| Formula | Symmetry | System | Functional | Remark | Result |
|---|---|---|---|---|---|
| CaIr2SiSn | I4mm | - | PBEsol | - | lowest optical phonon at the zone centre (negative if imaginary) 113.7 cm⁻¹ |
| ZrAg2CdS4 | I-4 | - | PET-OMat-S (machine-learned potential) | - | shear modulus (Hill average) 10.04 GPa; Young's modulus (Hill average) 28.30 GPa; elastic constant C11 60.45 GPa; elastic constant C12 47.12 GPa; elastic constant C13 47.82 GPa; elastic constant C33 59.95 GPa |
| ZrTi3N2 | Imma | at 4 GPa | PBEsol | - | volume 12.7 Å³ per atom |
| SnMoW | I4/mmm | ε_biax = +1% in the (001) plane | revTPSS | - | density of states within about 0.2 eV of the Fermi level 0.355 states/eV per atom |
| Ga3Zn3Sb2AsS3 | Cm | - | SCAN+rVV10 | doubtful: it includes the strain energy of another functional's geometry | formation energy -0.49 eV per atom |
| Sc2InAl2N5 | R-3m | -3.6% biaxial strain in the (0001) plane, other dimensions held | HSE06 | - | computed smallest direct gap 2.607 eV |
| InHf2N | R-3m | - | HSE06 | - | density of states within about 0.2 eV of the Fermi level 0.313 states/eV per atom; mean Fermi velocity 5.463 10⁵ m/s; shear modulus (Hill average) 89.98 GPa; Young's modulus (Hill average) 225.6 GPa; elastic constant C11 300.1 GPa; elastic constant C12 65.27 GPa |
| ZnSr2O3 | Immm | - | BEEF-vdW | - | formation energy -2.32 eV per atom |